Simulation summary

Ga2SSe2 [Cm], (010) surface, 7.5 Å film; r2SCAN; E_surf: 0.4 J/m2